Within r2SCAN, harmonic, Ca2Pd2Cd (space group Immm) (element: Cd) is found to have a lowest optical phonon at Γ (negative if imaginary) by r2SCAN of 72 cm⁻¹, a highest phonon at Γ without the LO shift by r2SCAN of 204 cm⁻¹, a lowest phonon among the waves that double the cell (negative if imaginary) by r2SCAN of 52 cm⁻¹, a most imaginary phonon (negative, or 0 if there is none) by r2SCAN of 0 cm⁻¹, a top of the phonon spectrum by r2SCAN of 210 cm⁻¹ and a mean phonon frequency by r2SCAN of 123 cm⁻¹.
Within r2SCAN, harmonic, Li6Ba (space group P4/mmm) (element: Ba) is found to have a lowest optical phonon at Γ (negative if imaginary) by r2SCAN of 26 cm⁻¹, a highest phonon at Γ without the LO shift by r2SCAN of 356 cm⁻¹, a lowest phonon among the waves that double the cell (negative if imaginary) by r2SCAN of -90 cm⁻¹, a most imaginary phonon (negative, or 0 if there is none) by r2SCAN of -90 cm⁻¹ and a top of the phonon spectrum by r2SCAN of 356 cm⁻¹.